tetragonal calcium hydride (No. 136)
functional: r²SCAN
crystal density: 1.49 g/cm3
energy relative to competing phases: 125 meV per atom
cohesive energy (E_coh): 2.80 eV atom⁻¹
experiment: CaH2 (Pnma): cohesive energy = 2.75 eV per atom; CaH2 (orthorhombic, Pnma): density = 1.9 g/cm³ (calculated from unit cell)